Calculations on AlIn2YO6 (space group R3) with PBE (remark: doubtful: it includes the strain energy of another functional's geometry) yield an enthalpy of formation of -2.3 eV/atom.